DFT results

nitrogen-on-oxygen substitutional defect in InGaZnO₄ (amorphous, 270 K/ps cooling), threefold O site in the pristine host, with Ga at 1.82 Å and In at 2.14 and 2.32 Å / r²SCAN (remark: a learned potential made the glass; not checked against measurements, and a related check on crystals missed; the RPA puts such levels lower in energy; one site in one model) / Ec − ε(+/-): 0.42 eV